Simulation summary

formula, space group, case, theory, remark, result
4H-SiC, P63mc, "vacancy of C next to a vacancy of Si, on the hexagonal site of Si and the quasi-cubic site of C, net spin 2 μB at charge 0 and 1 μB at charge -1, in a metastable form at charge -1", HISS, the spin is unsure, mass-weighted displacement ΔQ between charge states 0 and -1 0.92 amu^½ Å; largest single-atom relaxation between charge states 0 and -1 0.07 Å
low quartz (SiO2), -, "Hg-for-Si substitution, overall spin moment 1 μB when the defect charge is +1, 0 μB when it is 0", HISS, it has rearranged away from the named sites; the same atoms are lower as another defect, mass-weighted displacement ΔQ between charge states +1 and 0 3.32 amu^½ Å; largest single-atom relaxation between charge states +1 and 0 0.21 Å
monoclinic HfO2, -, "N-for-O substitution neighboring an interstitial H atom, 4-fold Hf-coordinated O site, mean distance 2.20 Å, total magnetic moment 1 μB for q = -1 and 0 μB for q = -2, metastable configuration for q = -1", HISS, one charge is never the lowest (negative U); the pair isn't bound at some charges, mass-weighted displacement ΔQ between charge states -1 and -2 3.68 amu^½ Å; largest single-atom relaxation between charge states -1 and -2 0.62 Å
sapphire (Al2O3), -, "Cd-for-Al substitution, overall spin moment 2 μB when the defect charge is +1, 1 μB when it is 0", r²SCAN, -, mass-weighted displacement ΔQ between charge states +1 and 0 1.15 amu^½ Å; largest single-atom relaxation between charge states +1 and 0 0.08 Å
wurtzite AlN, -, "interstitial H atom, overall spin moment 1 μB when the defect charge is 0, 0 μB when it is -1", DD-r2SCAN, one charge is never the lowest (negative U), mass-weighted displacement ΔQ between charge states 0 and -1 1.56 amu^½ Å; largest single-atom relaxation between charge states 0 and -1 0.23 Å
diamond cubic Si, -, "interstitial Hf atom, overall spin moment 3 μB when the defect charge is +1, 2 μB when it is 0", DD-r2SCAN, the spin is unsure, mass-weighted displacement ΔQ between charge states +1 and 0 0.76 amu^½ Å; largest single-atom relaxation between charge states +1 and 0 0.04 Å
β-Si3N4, -, "Pd-for-Si substitution, overall spin moment 2 μB when the defect charge is 0, 3 μB when it is -1", DD-r2SCAN, the spin is unsure, mass-weighted displacement ΔQ between charge states 0 and -1 1.86 amu^½ Å; largest single-atom relaxation between charge states 0 and -1 0.15 Å
bixbyite In2O3, Ia-3, "vacancy on the O sublattice, overall spin moment 0 μB when the defect charge is +2, 1 μB when it is +1", HISS, -, mass-weighted displacement ΔQ between charge states +2 and +1 2.74 amu^½ Å; largest single-atom relaxation between charge states +2 and +1 0.13 Å
near-interface carbon interstitial in SiO2/4H-SiC(11-20), -, "defect bonded to 2 O and 1 Si at q = +2 and to 1 O and 2 Si at q = -2, located in amorphous SiO2 4.7 Å from interface 1", HSE06, one site in one model; includes a wider rearrangement of the stack; not converged with the cell's size; this method missed its lab check; includes rebonding, mass-weighted displacement ΔQ between charge states +2 and 0 20.7 amu^½ Å
an O vacancy near the interface of Al2O3 on GaN(0001), -, "3.6 Å into the amorphous Al2O3 from interface 1, the Ga face, (0001), of GaN against Al2O3, at a site bonded to 3 Al", HSE06, one site in one model; a lower structure may be missing; this method missed its lab check; includes rebonding, mass-weighted displacement ΔQ between charge states +2 and 0 11.3 amu^½ Å
InGaZnO4, P2/m, "gallium–oxygen divacancy, ordered-cation model, O site with local environment Ga×2, Zn×2, mean 1.99 Å, N↑ − N↓ equivalent to 1 μB at q = 0 and 0 μB at q = -1", DD-r2SCAN, -, mass-weighted displacement ΔQ between charge states 0 and -1 3.53 amu^½ Å; largest single-atom relaxation between charge states 0 and -1 0.25 Å
wurtzite GaN, -, "Ge-for-Ga substitution neighboring an interstitial H atom, overall spin moment 0 μB when the defect charge is +2, 1 μB when it is +1, metastable arrangement when it is +2", HSE06, one charge is never the lowest (negative U); the pair isn't bound at some charges, mass-weighted displacement ΔQ between charge states +2 and +1 5.39 amu^½ Å; largest single-atom relaxation between charge states +2 and +1 0.54 Å